First-principles data

Q: What does HSE06 give for BaSrTi2O6 (space group P4/mmm)?
A: The electronic contribution to the dielectric constant is 5.26, the optical refractive index is 2.29, the optical birefringence is 0.000, the sub-gap reflectivity R is 0.154 and the electronic polarizability is 17.3 Å³ per formula unit.
Experiment gives Ba0.5Sr0.5TiO3 (alloy, Pm-3m) an electronic permittivity of 5.48 (298 K, square of refractive index, film deposited at 50% OMR, refractive index squared) and a refractive index of 2.37 (film, at 600 nm, 298 K).

Q: What does r²SCAN + spin-orbit coupling give for hole-type charge carriers in orthorhombic MgSrBaAs<sub>2</sub> (space group Cmc2<sub>1</sub>)?
A: The Seebeck coefficient α for a doping density of 1e+18/cm³ at 300 K is 444 μV/K, the Seebeck coefficient α for a doping density of 1e+19/cm³ at 300 K is 257 μV/K, the Seebeck coefficient α for a doping density of 1e+20/cm³ at 300 K is 126 μV/K and the Seebeck coefficient α for a doping density of 1e+21/cm³ at 300 K is 40 μV/K.

Task: estimate the r2SCAN result for trigonal IrInScO<sub>6</sub> (space group P-31c).
Answer: u<sub>rms</sub> of Sc along c at 298 K 0.090 angstrom, root mean square atomic displacement (Sc, ⊥ c, 298 K) 0.064 angstrom, u<sub>rms</sub> of In along c at 298 K 0.066 angstrom, root mean square atomic displacement (In, ⊥ c, 298 K) 0.067 angstrom, u<sub>rms</sub> of Ir along c at 298 K 0.061 angstrom and root mean square atomic displacement (Ir, ⊥ c, 298 K) 0.052 angstrom

Q: What does r2SCAN give for tetragonal RuNb<sub>2</sub>B<sub>2</sub> (space group P4/mnc)?
A: The dν/dP of the highest-wavenumber mode is 3.8 cm-1/GPa, the mode Grüneisen parameter γ of the highest optical phonon is 1.73, the minimum mode Grüneisen parameter for frequencies at or above 50 cm-1 is 0.7 and the modulus of volume elasticity is 282 GPa.